Calculated properties

When GaTa4Se8 (F-43m) is calculated with GGA-PBE (remark: doubtful: it includes the strain energy of another functional's geometry), the ΔH_f is -0.75 eV atom⁻¹.
When ScInAl2N4 (Imma, #74) is calculated with GGA-PBE (remark: doubtful: it includes the strain energy of another functional's geometry), the ΔH_f is -1.06 eV atom⁻¹.
We ran GGA-PBE on Bi4Sb4Te3Se3 (Cm, #8) and found that its ΔH_f is -0.17 eV atom⁻¹.
When TaNbC2 (P-6m2, #187) is calculated with RPBE (remark: doubtful: it includes the strain energy of another functional's geometry), the ΔH_f is -0.22 eV atom⁻¹.
When InGa2Al2P5 (Pm) is calculated with GGA-PBEsol, the ΔH_f is -0.41 eV atom⁻¹.
We ran PET-OMat-S (machine-learned potential) on InGaAsBi (R3m, #160) and found that its ΔH_f is -0.11 eV atom⁻¹.
We ran SevenNet-l3i5 (machine-learned potential) on PtNiSi2 (Pmc21, #26) and found that its ΔH_f is -0.60 eV atom⁻¹.
When zircon-type ScAsO4 (I41/amd, #141) is calculated with optB88-vdW, the ΔH_f is -2.45 eV atom⁻¹.
We ran RPBE+D3 on B2 MgAu (Pm-3m) (remark: doubtful: it includes the strain energy of another functional's geometry) and found that its ΔH_f is -0.86 eV atom⁻¹.
When ScAg2 (I4/mmm, #139) is calculated with GGA-PBE, the ΔH_f is -0.31 eV atom⁻¹.
When K3Na2Cl5 (Immm, #71) is calculated with GGA-PBEsol, the ΔH_f is -1.91 eV atom⁻¹.
We ran SevenNet-l3i5 (machine-learned potential) on Ni3Pd (Pmmn, #59) and found that its ΔH_f is 0.01 eV atom⁻¹.
When MgPbSSe (R3m, #160) is calculated with LDA (remark: doubtful: it includes the strain energy of another functional's geometry), the ΔH_f is -0.95 eV atom⁻¹.
When InGaAlN3 (P3m1, #156) is calculated with vdW-DF2 (remark: doubtful: it includes the strain energy of another functional's geometry), the ΔH_f is -0.61 eV atom⁻¹.
We ran PET-MAD-S 1.6 (machine-learned potential) on a sheet of BN (P-6m2) (1 layer) (remark: doubtful: it includes the strain energy of another functional's geometry) and found that its ΔH_f is -1.40 eV atom⁻¹.
We ran PW91 on B1 HfN (remark: doubtful: it includes the strain energy of another functional's geometry) and found that its ΔH_f is -1.77 eV atom⁻¹. Experimentally, it has a formation enthalpy of -369 kJ/mol (cubic, 298 K).
When AgAuF4 (I4/mcm) is calculated with LDA (remark: doubtful: it includes the strain energy of another functional's geometry), the ΔH_f is -1.21 eV atom⁻¹.
When Sb2Se2Te (R3m, #160) is calculated with MACE-MPA-0+D3(BJ) (machine-learned potential), the ΔH_f is -0.26 eV atom⁻¹.
We ran GGA-PBEsol on Al4In2As5P (Cm, #8) (remark: doubtful: it includes the strain energy of another functional's geometry) and found that its ΔH_f is -0.36 eV atom⁻¹.
When CaCu2O3 (Pmmn, #59) is calculated with optB88-vdW, the ΔH_f is -1.62 eV atom⁻¹.
When ScAlO3 (R3c, #161) is calculated with GGA-PBEsol (remark: doubtful: it includes the strain energy of another functional's geometry), the ΔH_f is -3.33 eV atom⁻¹.
When BaCaTa2O6 (Fm-3m) is calculated with MACE-MPA-0 (machine-learned potential), the ΔH_f is -2.94 eV atom⁻¹.
When Sn2Si3CGe4 (Cm, #8) is calculated with GGA-PBEsol (remark: doubtful: it includes the strain energy of another functional's geometry), the ΔH_f is 0.24 eV atom⁻¹.
We ran RPBE on a two-dimensional crystal of HfSnS2Se2 (Pm, #6) (1 layer) (remark: doubtful: it includes the strain energy of another functional's geometry) and found that its ΔH_f is -0.82 eV atom⁻¹.
When Na4IrO4 (I4/m) is calculated with MACE-MPA-0+D3(BJ) (machine-learned potential), the ΔH_f is -1.45 eV atom⁻¹.
When CaB6 (Pm-3m, #221) is calculated with PET-OMat-S+D3(BJ) (machine-learned potential), the ΔH_f is -0.41 eV atom⁻¹. When it is measured, the formation enthalpy is -28.6 kcal/mol (298 K).
We ran GGA-PBEsol on HfTi2Ni3Sn3 (Imm2, #44) and found that its ΔH_f is -0.58 eV atom⁻¹.
When SnGe2Si7C2 (Cm) is calculated with GGA-PBEsol, the ΔH_f is 0.28 eV atom⁻¹.
We ran PET-OMAD-S+D3(BJ) (machine-learned potential) on Sb4SeS5 (Cm, #8) and found that its ΔH_f is -0.35 eV atom⁻¹.
We ran PET-OMat-S (machine-learned potential) on Pd6SiGe2 (P-6, #174) and found that its ΔH_f is -0.58 eV atom⁻¹.
When AgCuIn4 (I422) is calculated with GGA-PBE (remark: doubtful: it includes the strain energy of another functional's geometry), the ΔH_f is 0.04 eV atom⁻¹.
We ran PET-MAD-S 1.6 (machine-learned potential) on CdHgZnSe3 (P3m1, #156) and found that its ΔH_f is -0.61 eV atom⁻¹.